Calculated properties

Within r²SCAN+rVV10, (0001)-oriented wurtzite Al0.67Sc0.33N between shorted (110)-oriented molybdenum electrodes (8 cation planes thick, ordered alloy with zigzag chains of the rarer cation, bcc Mo strained to fit the film, single domain, with 1/3 F added for each outermost cation at its top interface, polarized toward the top interface, planes counted from the interface that the polarization points away from) (remark: not checked against measurements) is found to have an out-of-plane component of the cation–anion relative polar displacement for cation layer 1 of 0.54 Å, an out-of-plane component of the cation–anion relative polar displacement for cation layer 2 of 0.51 Å, an out-of-plane component of the cation–anion relative polar displacement for cation layer 3 of 0.51 Å, an out-of-plane component of the cation–anion relative polar displacement for cation layer 4 of 0.52 Å, an out-of-plane component of the cation–anion relative polar displacement for cation layer 5 of 0.52 Å and an out-of-plane component of the cation–anion relative polar displacement for cation layer 6 of 0.51 Å.